hexagonal CsAl₃(Se₂O₅)₃(SeO₃)₂ [No. 190] was studied in r2SCAN+rVV10, where its calculated density equals 4.08 g/cm^3, its energy above the lowest-energy combination of other phases equals -23 meV per atom and its cohesive energy of the solid equals 4.33 eV atom⁻¹.
Within PBEsol+DMFT at 300 K with a fixed double counting, monoclinic FeSiB [No. 12] (double counting: fixed, bands: pbesol, kelvin: 300) is found to have a magnetic-ion contribution to the states at the poorer edge of the DMFT gap (0 if there is no gap or a wide band sets it) of 0.00 %.
Within OFR2, trigonal HfZr₂C₃ [No. 164] is found to have a mean atomic volume of 12.8 A^3/atom.
tetragonal YNiC [No. 131] (compare: mixture) was studied in DFT-LDA, where its LDA equilibrium volume equals 14.38 A^3/atom and its LDA formation energy equals -0.451 eV atom⁻¹.
Within r2SCAN meta-GGA, hexagonal Cr₃AlC₂ [No. 194] is found to have a largest atom-resolved magnetic moment of 1.80 μ_B, a saturation magnetisation μ_0M_s of 0.42 T, an abs((N_↑ − N_↓)/(N_↑ + N_↓)) at E_F of 8 % and an energy by which FM order is favored over the best competing order of -30 meV per magnetic atom.
Within PBEsol+DMFT at 600 K with a fixed double counting, paramagnetic, Zr2Ni12P7 [P-6] is found to have a DMFT bandgap E_g in the PM phase of 0.0 eV, a DMFT mass renormalization of 1.23, a γ_DMFT per f.u. of 20.7 mJ/(mol K²), a largest instantaneous local magnetic moment along one axis from DMFT of 1.00 μ_B and a maximum single-axis long-lived local moment of the paramagnetic phase from DMFT of 0.10 μ_B.
tetragonal Al₄C₂SeS [No. 82] was studied in AFQMC on cohesion (with the RPA's size correction), where its E_coh (AFQMC) equals 5.05 eV atom⁻¹ and its ratio of the correlation contribution to the total cohesive energy equals 33 %.
Within r2SCAN meta-GGA, triclinic Li₂Mo₃S₄ [No. 1] is found to have a calculated density of 4.81 g/cm^3, an energy above the lowest-energy combination of other phases of -18 meV per atom and a cohesive energy of the solid of 4.62 eV atom⁻¹.
Within r2SCAN meta-GGA, rhombohedral KSmO₂ [No. 166] is found to have a heat of formation of -2.91 eV atom⁻¹.
Within diffusion Monte Carlo on cohesion (with LDA's fixed nodes), Ca3(TeO3)2Br2 [C2/m] is found to have a DMC cohesive energy of 4.40 eV atom⁻¹.
SrCrF4 [I4/mcm] was studied in r2SCAN+U, where its heat of formation equals -3.50 eV atom⁻¹.
tetragonal Hg₂Cd₂ZnTe₅ [No. 119] was studied in r2SCAN+rVV10, where its calculated density equals 6.63 g/cm^3, its energy above the lowest-energy combination of other phases equals 11 meV per atom and its cohesive energy of the solid equals 2.20 eV atom⁻¹.